Calculated properties

Crystal & Symmetry & System & Functional & Remark & Calculated direct gap E$_{g}$,dir [eV] \\
\hline
AgC$_{6}$F$_{5}$ & #63 & shear strain of +2.25% between the [001] and [100] directions & rev-vdW-DF2 & doubtful: the k-points may have missed a band edge, or a crossing of bands & 3.321 \\